Simulation summary

W4SeTe7 (P3m1) | DFT-HSE06 | calculated electronic band gap 0.9 eV
Cd4Sn4S2Te5Se (P2/m) | v2-sregTM | calculated electronic band gap 0.0 eV
C4H6Cl10Ge4 (P-1) | DFT (LDA) | calculated electronic band gap 3.9 eV
Pb3Zn2Se2Te3 (Immm) | DFT-HSE06 | calculated electronic band gap 0.4 eV
NbW3S3Se5 (P3m1), at 3 GPa | OFR2 | calculated electronic band gap 0.0 eV
Pd3ZnO6 (Cmmm), -1.5% strain along the [010] axis, no transverse cell relaxation | DFT-HSE06 | calculated electronic band gap 1.2 eV
K2CP2 (I4/mmm) | v2-sregTM | calculated electronic band gap 1.6 eV
HfO2 (hafnium oxide) (Pa-3), same cell size and shape as PtO2 | M06-SX | calculated electronic band gap 6.4 eV; vs expt.: unstrained HfO2 (phase not stated): band gap 5.8 eV
PdAgZnCd (F-43m) | DFT-HSE06 | calculated electronic band gap 0.0 eV
Pb2Se3 (R-3m), same cell size and shape as Sn2Se3 | DFT (LDA) | calculated electronic band gap 0.0 eV
C2H6Br5SeTa (Cmc21), (100)-plane biaxial strain: +1.6% | DFT (LDA) | calculated electronic band gap 1.9 eV
BaSrZr2As4O16 (C2/m), applied [010]–[001] shear of +3.6% | revPBE0 | calculated electronic band gap 6.3 eV
Nb3AlN2 (P63/mmc), (0001)-plane biaxial strain: -1% | HISS | calculated electronic band gap 0.0 eV
RuNi5Cu2 (P-6m2), at a pressure of 2.5 GPa | PBEsol+DMFT | calculated electronic band gap 0.0 eV
HgZnSSe (P63mc) | PBE0 | calculated electronic band gap 1.9 eV
C4Cl6 (C2/m), at a pressure of 3 GPa | HSE06+D3 | calculated electronic band gap 5.3 eV
Nb3TiB2Sn2 (P3m1) | HISS | calculated electronic band gap 0.0 eV
Ag3PSe4 (Pmn21) | HSE12 | calculated electronic band gap 1.8 eV
U2Ru3Al (P63/mmc) | DFT-HSE06 | calculated electronic band gap 0.0 eV
C6H3I3 (P212121), at 3 GPa | DFT-r2SCAN | calculated electronic band gap 3.0 eV
SrMoS3 (Pm-3m) | DFT (LDA) | calculated electronic band gap 0.0 eV
D022 niobium trialuminide, (110)-plane biaxial strain: -1% | DFT-HSE06 | calculated electronic band gap 0.0 eV; vs expt.: unstrained NbAl3 (tI8 (Al3Ti type), I4/mmm): band gap 0 eV (a metal, no gap)
chalcopyrite zinc germanium phosphide, (110)-plane biaxial strain: -1.5% | vdW-DF2 | calculated electronic band gap 0.6 eV; vs expt.: unstrained ZnGeP2 (chalcopyrite, I-42d): band gap 2.2 eV (298 K)
C6H5BrN2 (P-1) | HSE06+D3 | calculated electronic band gap 3.0 eV